DFT results

amorphous SiO2 with 4.1 OH/nm², reaction O-H* + MoF6 → O-MoF5* + HF at a full inhibitor layer of butylphosphonic acid (bound by BuPO3H2 + OH* → PC4H10O3* + H2O; 3.4 per nm²), less one molecule per cell,, supercell area of 1.45 nm²
functional: r2SCAN+rVV10
remark: not checked against measurements; an unconfirmed saddle; one patch of a glass that a learned potential made; the slab has a lower form
transition-state energy relative to the separated reactants: 0.32 eV
E_TS − E_IS, with the adsorbed state as initial state (IS): 1.41 eV